An In atom (with a share of the trapped electrons; neighbours O at 2.16, 2.23, 2.27, 2.28 and 2.36 Å; nearest metal In at 3.05 Å; 1.74 Å from the defect) at an O vacancy with one H 2.0 Å away (charge -1; as H on metal; the missing O was bonded to 3 In; the metals nearest to the vacant site are In at 1.7 Å, In at 1.7 Å, In at 2.2 Å, Ga at 3.6 Å and Ga at 3.6 Å) in amorphous In-Ga-Zn-O (In:Ga:Zn = 3:1:2) was studied in r2SCAN ΔSCF (remark: not checked against measurements; a learned potential made the glass; metals trap two of the electrons, and in HSE06 such forms are almost never as stable as charge +1; without the cell's charged background, about 0.2 eV higher per unit of positive charge), where its In 3d core-level binding energy shift relative to the In average in the defect-free film equals -0.10 eV.
An In atom (with a share of the trapped electrons; neighbours O at 2.16, 2.22, 2.26 and 2.28 Å; nearest metal In at 2.87 Å; 1.91 Å from the defect) at an O vacancy with one H 2.3 Å away (charge -1; as H on metal; the missing O was bonded to 3 In; the metals nearest to the vacant site are In at 1.5 Å, In at 1.9 Å, In at 2.3 Å, In at 3.1 Å and In at 3.5 Å) in amorphous In-Ga-Zn-O (In:Ga:Zn = 10:1:1) was studied in HSE06 ΔSCF on r2SCAN geometries (remark: not checked against measurements; a learned potential made the glass; it may ionize in a larger cell; metals trap two of the electrons, and in HSE06 such forms are almost never as stable as charge +1; without the cell's charged background, about 0.2 eV higher per unit of positive charge), where its In 3d core-level binding energy shift relative to the In average in the defect-free film equals -0.16 eV.
Within HSE06 ΔSCF on r2SCAN geometries, an In atom (neighbours O at 2.03, 2.04, 2.11, 2.16 and 2.19 Å; nearest metal In at 3.13 Å) in a-InGaO (In:Ga = 2:1) (defect-free, quenched sample 4) (remark: not checked against measurements; a learned potential made the glass) is found to have an In 3d core-level binding energy shift relative to the In average in the defect-free film of -0.42 eV.
Within r2SCAN ΔSCF, the nearest metal to an H on metal at an O vacancy holding two H (charge 0) in amorphous In-Ga-Zn-O (In:Ga:Zn = 3:2:1) (remark: not checked against measurements; a learned potential made the glass) is found to have an In 3d ⟨ΔE_b⟩ over 6 In sites (zero at the mean In binding energy of the film without defects) of -0.07 eV, a lowest In 3d chemical shift from the mean indium binding energy in the defect-free film (6 sites where the atom is indium) of -0.72 eV, an In 3d core-level binding energy shift relative to the In average in the defect-free film (maximum over 6 sites where the atom is In) of 0.63 eV and a dispersion (1 s.d.) of indium 3d core-level shifts among the 6 such sites occupied by indium of 0.45 eV.
An In atom (with a share of the trapped electrons; neighbours O at 2.03, 2.10 and 2.21 Å; nearest metal In at 2.71 Å; 3.85 Å from the defect) at interstitial H (charge -1; as a hydroxyl; nearest metals Zn at 2.4 Å, Zn at 2.7 Å, In at 2.7 Å, In at 2.9 Å and In at 2.9 Å) in amorphous In-Ga-Zn oxide (In:Ga:Zn = 3:1:1) was studied in r2SCAN ΔSCF (remark: not checked against measurements; a learned potential made the glass; metals trap two of the electrons, and in HSE06 such forms are almost never as stable as charge +1; includes a lasting rearrangement of the glass; without the cell's charged background, about 0.2 eV higher per unit of positive charge), where its In 3d core-level binding energy shift relative to the In average in the defect-free film equals -0.27 eV.
An In atom (with a share of the trapped electrons; neighbours O at 2.09, 2.16, 2.23 and 2.49 Å; nearest metal In at 2.75 Å; 3.03 Å from the defect) at interstitial H (charge -1; as a hydroxyl; nearest metals Zn at 2.3 Å, Zn at 2.4 Å, In at 3.0 Å, Ga at 3.0 Å and In at 3.0 Å) in amorphous InGaZnO₄ quenched at 270 K/ps was studied in r2SCAN ΔSCF (remark: not checked against measurements; a learned potential made the glass; metals trap two of the electrons, and in HSE06 such forms are almost never as stable as charge +1; without the cell's charged background, about 0.2 eV higher per unit of positive charge), where its In 3d core-level binding energy shift relative to the In average in the defect-free film equals 0.06 eV.
An In atom (with a share of the trapped electrons; neighbours O at 2.11, 2.17, 2.20, 2.27 and 2.34 Å; nearest metal In at 2.87 Å; 2.09 Å from the defect) at an O vacancy (charge 0; the missing O was bonded to 3 In; nearest metals In at 1.7 Å, In at 2.1 Å, In at 3.4 Å, In at 3.6 Å and In at 3.8 Å) in a-InZnO (In:Zn = 2:1) was studied in r2SCAN ΔSCF (remark: not checked against measurements; a learned potential made the glass; it may ionize in a larger cell), where its In 3d core-level binding energy shift relative to the In average in the defect-free film equals -0.61 eV.